Q: What does WC give for the α-quartz SiO₂ (0001) surface (film 7.3 angstroms in thickness) (remark: doubtful: it includes the strain energy of another functional's geometry)?
A: The surface energy σ is 2.3 J/m2.
As measured, SiO2 (quartz, P3121) has a mean surface energy of 0.78 J/m² (powder).

Task: estimate the PET-MAD-S 1.6 (machine-learned potential) result for the AgCuIn₄ (100) surface [I422, no. 97] (film 6.8 angstroms in thickness).
Answer: surface energy σ 0.6 J/m2

Task: estimate the MS2 result for the Ta₃Ge₄Si₂ (001) surface [C2, no. 5] (film 13.4 angstroms in thickness) (remark: doubtful: it includes the strain energy of another functional's geometry).
Answer: surface energy σ 2.3 J/m2

Task: estimate the LDA result for the wurtzite AlN (101̄0) surface [P6₃mc, no. 186] (film 5.4 angstroms in thickness).
Answer: surface energy σ 2.3 J/m2

Q: What does PBE give for the L12 Fe₃Pd (111) surface (film 4.3 angstroms in thickness)?
A: The surface energy σ is 1.8 J/m2.

Task: estimate the PBEsol result for the V₂N₃ (101̄0) surface [P3̄m1, no. 164] (film 4.8 angstroms in thickness).
Answer: surface energy σ 2.3 J/m2

Task: estimate the PBEsol result for the (11-20) surface of PtCoSi4 [R-3m] (7.7 Å film).
Answer: surface energy σ 1.6 J/m2

Q: What does SevenNet-l3i5 (machine-learned potential) give for the (001) surface of reidite (ZrSiO4) [I41/a] (8.0 Å film)?
A: The surface energy σ is 0.9 J/m2.

Q: What does PBEsol give for the Pb₄SnS₂Se₃ (112̄0) surface [R3̄m, no. 166] (film 8.6 angstroms in thickness) (remark: doubtful: it includes the strain energy of another functional's geometry)?
A: The surface energy σ is 0.4 J/m2.

Q: What does PBEsol give for the WGeSi (001) surface [Cmcm, no. 63] (film 4.6 angstroms in thickness)?
A: The surface energy σ is 2.1 J/m2.

Q: What does PET-OMat-S (machine-learned potential) give for the TiTaSiGe (010) surface [Cm, no. 8] (film 3.6 angstroms in thickness)?
A: The surface energy σ is 1.6 J/m2.

Task: estimate the PBEsol result for the Zr₃CN₂ (101̄0) surface [P3̄m1, no. 164] (film 8.5 angstroms in thickness).
Answer: surface energy σ 2.9 J/m2

Q: What does PBE give for the (100) surface of Ga2AlBi3 [I-4m2] (4.5 Å film) (remark: doubtful: it includes the strain energy of another functional's geometry)?
A: The surface energy σ is 0.3 J/m2.

Task: estimate the r2SCAN result for the NbCrC (100) surface [P4/nmm, no. 129] (film 4.6 angstroms in thickness) (remark: doubtful: it includes the strain energy of another functional's geometry).
Answer: surface energy σ 3.1 J/m2

Q: What does EAM (force field) give for the W₅Mo₂ (110) surface [C2/m, no. 12] (film 12.9 angstroms in thickness)?
A: The surface energy σ is 2.8 J/m2.

Q: What does PBE give for the Li₂Au₅ (110) surface [C2/m, no. 12] (film 8.0 angstroms in thickness)?
A: The surface energy σ is 1.0 J/m2.